* N5Ti2V2Zr(110) surface (I4/mmm, tetragonal), 6.4 Å film: PET-OMat-S (machine-learned potential) specific surface energy 0.89 J/m2
* Cd4MgSeTe4(010) surface (Cm, monoclinic), 9.1 Å film: PET-MAD-S 1.6 (machine-learned potential) specific surface energy 0.31 J/m2